First-principles data

Q: What does r2SCAN on r2SCAN+rVV10 geometries give for a C atom (in C4H10OSi; bonded to 3 H and O) of the adsorbed product of the step O-H* + O-Si(nPr)(OMe)2* → (O)2Si(nPr)(OMe)* + MeOH (earlier: Si(nPr)(OMe)3 binds at O-H and loses OMe as MeOH) on amorphous SiO2 with 4.1 OH per nm² (coverage 0.69 per nm²) (remark: one small patch, and a learned potential made the glass; the surface is metastable, as it has a lower form; the product may have lower forms)?
A: The ground-state Bader charge of C is 0.47 e, the atoms-in-molecules (AIM) charge on C with the core vacancy present and its charge counted is -0.59 e and the increase in the adsorbate's Bader electron population with the core hole (an overestimate of the charge transfer) is 0.09.

Task: estimate the ωB97M-V//ωB97X-D3(BJ) result for the reaction TaH₃(g) → TaH₂(g) + H(g) (remark: not checked against measurements; a ground state's spin is unsure).
Answer: dissociation energy at 0 K 3.21 eV